Simulation summary

Pd6Sb2P [P31m], neutral Sb-on-Pd antisite (12-fold site), 27-atom cell, from the pure elements by r2SCAN -> formation enthalpy 1.61 eV
tetragonal AgPd₉Pt₂ [P4/mmm], neutral platinum monovacancy, 24-atom cell, from the pure elements by r2SCAN+rVV10 -> formation enthalpy 1.43 eV
MgCu5 [F-43m], neutral Cu vacancy (6-fold site), 48-atom cell, Cu-rich by PET-MAD-S 1.6 (machine-learned potential) -> formation enthalpy 0.95 eV
trigonal Pt₂Sn₃S₈Se₂ [P3m1], neutral sulfur monovacancy (site 4 of 8), 60-atom cell, from the pure elements by r2SCAN+D3(BJ) -> formation enthalpy 2.53 eV
VMo3Ge5Si3 [Pm], neutral V-on-Mo antisite (site 1 of 3), 24-atom cell, from the pure elements by OFR2 (remark: doubtful: it includes the strain energy of another functional's geometry) -> formation enthalpy 0.29 eV
trigonal ordered Sc₀.₂₅In₀.₃₇₅Ga₀.₃₇₅N [P3m1], neutral indium monovacancy (site 3 of 3), 48-atom cell, from the pure elements by r2SCAN -> formation enthalpy 6.51 eV
hexagonal BeLiAs [P6₃mc], neutral arsenic monovacancy, 72-atom cell, from the pure elements by LDA (remark: doubtful: it includes the strain energy of another functional's geometry) -> formation enthalpy 4.25 eV
tetragonal GaZn₃La₂Ge₄ [P-4m2], neutral antisite zinc on the lanthanum sublattice, 30-atom cell, from the pure elements by PBEsol -> formation enthalpy 3.33 eV
tetragonal Zn₃Be₂SSe₄ [I-4m2], neutral selenium self-interstitial, 50-atom cell, from the pure elements by HSE06 -> formation enthalpy 2.01 eV
trigonal GaIn₂P₂As [P-3m1], neutral indium monovacancy, 24-atom cell, from the pure elements by optB88-vdW (remark: doubtful: it includes the strain energy of another functional's geometry) -> formation enthalpy 1.27 eV
trigonal Zn₅HgSe₃Te₃ [P3m1], neutral selenium monovacancy (site 3 of 3), 36-atom cell, from the pure elements by BEEF-vdW (remark: doubtful: it includes the strain energy of another functional's geometry) -> formation enthalpy 0.98 eV
tetragonal ordered Ga₀.₅Al₀.₅N [P4/nmm], neutral antisite aluminum on the gallium sublattice, 32-atom cell, from the pure elements by SCAN+rVV10 -> formation enthalpy -2.70 eV
monoclinic AgRb₂Cl₇ [C2/m], neutral chlorine monovacancy (next to 2 Cl), 40-atom cell, from the pure elements by PET-OMat-S (machine-learned potential) -> formation enthalpy 1.44 eV
monoclinic Al₂Ga₄Ca₃ [C2/m], neutral antisite aluminum on the calcium sublattice (13-fold site), 27-atom cell, from the pure elements by TM (remark: doubtful: it includes the strain energy of another functional's geometry) -> formation enthalpy 2.06 eV
tetragonal BiIn₃Te₄ [I4/mmm], neutral indium monovacancy (site 2 of 2), 32-atom cell, from the pure elements by HSE06 (remark: doubtful: it includes the strain energy of another functional's geometry) -> formation enthalpy 0.21 eV
cubic SnCuRhTi [F-43m], neutral antisite titanium on the copper sublattice, 32-atom cell, from the pure elements by rev-vdW-DF2 (remark: doubtful: it includes the strain energy of another functional's geometry) -> formation enthalpy -0.28 eV
monoclinic ordered Sn₀.₅Ge₀.₅S₀.₂₅Te₀.₇₅ [Pm], neutral tin monovacancy (2-fold site), 32-atom cell, from the pure elements by rVV10 -> formation enthalpy 1.26 eV
tetragonal TiS₂ [I4/m], neutral sulfur monovacancy (site 1 of 2), 36-atom cell, Ti-rich by LDA (remark: doubtful: it includes the strain energy of another functional's geometry) -> formation enthalpy -0.06 eV
tetragonal Co₁₂MoNb₂Ta [I4mm], neutral antisite molybdenum on the cobalt sublattice (site 3 of 4), 32-atom cell, from the pure elements by PET-OMat-S (machine-learned potential) -> formation enthalpy 1.09 eV
Zr2FeAl3 [R-3m], neutral Al-on-Zr antisite, 24-atom cell, from the pure elements by HSE06 (remark: doubtful: it includes the strain energy of another functional's geometry) -> formation enthalpy 0.67 eV
tetragonal Al₄PdIr₃La₂ [P-4m2], neutral antisite palladium on the lanthanum sublattice, 40-atom cell, from the pure elements by PET-MAD-S 1.6 (machine-learned potential) -> formation enthalpy 3.01 eV
orthorhombic ordered Sc₇Hf₀.₅Ti₀.₅ [Amm2], neutral carbon at an interstitial site, 32-atom cell, from the pure elements by r2SCAN+SOC (remark: doubtful: it includes the strain energy of another functional's geometry) -> formation enthalpy -1.55 eV
tetragonal Al₂Cu₂Ag [P4/mbm], neutral copper monovacancy, 40-atom cell, from the pure elements by vdW-DF2 (remark: doubtful: it includes the strain energy of another functional's geometry) -> formation enthalpy -0.32 eV
Mg2BiO4 [I41/amd], neutral Bi-on-Mg antisite, 28-atom cell, from the pure elements by r2SCAN (remark: doubtful) -> formation enthalpy 4.38 eV